Simulation summary

compound & space group & theory & frequency of the lowest Γ-point optical mode (negative values denote imaginary frequencies) [1/cm] \\
\hline
monoclinic Pt$_{2}$Pd$_{8}$Bi intermetallic & C2/m, no. 12 & PET-OMAD-S (machine-learned potential) & 80.88 \\
SrPd4In6 & I-42m & GGA-PBEsol & 46.79 \\
SrRhBi & P21/m & PET-OMat-S (machine-learned potential) & 37.48 \\
trigonal HfZr$_{2}$TiN$_{4}$ (hafnium zirconium titanium nitride) & P3m1, no. 156 & GGA-PBEsol & 103.0 \\
tetragonal Au$_{3}$Ag$_{5}$ intermetallic & I$\bar{4}$m2, no. 119 & SevenNet-0 (machine-learned potential) & 47.38 \\
tetragonal VMoRu intermetallic & P4/nmm, no. 129 & GGA-PBEsol & 95.08 \\
tetragonal Hf$_{2}$Ti$_{2}$BiSb (hafnium titanium bismuth antimonide) & I4mm, no. 107 & GGA-PBEsol & 58.57 \\
triclinic NaIBr$_{3}$ & P$\bar{1}$, no. 2 & GGA-PBEsol & 31.38 \\
rhombohedral Co$_{4}$ZnGa$_{3}$ intermetallic & R$\bar{3}$m, no. 166 & r²SCAN & 135.2 \\
orthorhombic Pd$_{3}$In intermetallic & Pmmn, no. 59 & GGA-PBEsol & 69.94 \\
Mn3Co3Si2 & R3m & GGA-PBEsol & 152.5 \\
monoclinic Ge$_{5}$Te$_{6}$ & C2/m, no. 12 & PET-OMAD-S (machine-learned potential) & -26.81 \\